OH-terminated amorphous HfO2 (6.7 OH nm⁻²), reaction O-H* + SiH3Me → O-SiH2Me* + H2 (SiH3Me = methylsilane), 1.19 nm² supercell, gas pressure 10 Pa by transition-state theory on ωB97M-V//r2SCAN+rVV10 (remark: r2SCAN+rVV10 missed its lab check on sticking probabilities; one patch of a glass that a learned potential made; other bonds change too) → log10(r_net / s⁻¹) per site at 150 °C, competing reactions neglected -3.4, log10(r_net / s⁻¹) per site at 250 °C, competing reactions neglected -2.8, log10(r_net / s⁻¹) per site at 350 °C, competing reactions neglected -2.4, log10(r_net / s⁻¹) per site at 450 °C, competing reactions neglected -2.1